Simulation summary

Crystal	System	Theory	Remark	Change in initial-state Si 2p binding energy caused by the defect at one atom 0.0 Å from its centre [eV]	Average initial-state O 1s BE shift due to the defect for 3 atoms 1.6 Å from its center [eV]	Change in initial-state Si 2p binding energy caused by the defect at one atom 2.9 Å from its centre [eV]	Change in initial-state Si 2p binding energy caused by the defect at one atom 3.0 Å from its centre [eV]	Change in initial-state Si 2p binding energy caused by the defect at one atom 3.2 Å from its centre [eV]	Change in initial-state O 1s binding energy caused by the defect at one atom 3.2 Å from its centre [eV]
SiO₂ film on the Si(110) substrate	Si dangling bond (backed by three O) (charge 0; spin moment 1 μB; 4.3 Å into the amorphous SiO2 from the interface; nearest its centre are Si at 0.0 Å, O at 1.6 Å and O at 1.6 Å) in a stack	PBEsol on HSE06 geometries	atoms' shifts narrowly missed their lab check; one small model of the interface	0.32	0.11	0.03	0.02	0.03	0.02